First-principles data

- WPt2Se4Te2 in Cm: r2SCAN+rVV10 calculated Eg 0.00 eV
- TiRhCoGe in R3m: PBEsol cell volume per atom 13.1 Å³ per atom